At the PET-OMat-S (machine-learned potential) level, tantalum digermanide (TaGe2) (#129) shows an elastic Debye temperature θD of 332.2 K.
According to DFT (r2SCAN), Zr3Ta5N6 (C2/m) has an elastic Debye temperature θD of 457.1 K.
At the DFT-PBEsol level, La4Zn4SiGe3 (#5) shows an elastic Debye temperature θD of 340.9 K.
According to DFT (r2SCAN), TiMn2Ga (#225) (remark: doubtful) has an elastic Debye temperature θD of 403.1 K.
At the hybrid DFT (HSE06) level, Sc4AlSiNO8 (P21/c) shows an elastic Debye temperature θD of 669.0 K.
At the DFT (r2SCAN) level, CoNiPd2 (P-6m2) shows an elastic Debye temperature θD of 355.6 K.
According to MACE-MPA-0 (machine-learned potential), LaPdPtGe2 (#22) (F222 order) has an elastic Debye temperature θD of 215.6 K.
At the DFT (r2SCAN) level, Ta3Nb3Pt2 (#25) shows an elastic Debye temperature θD of 336.3 K.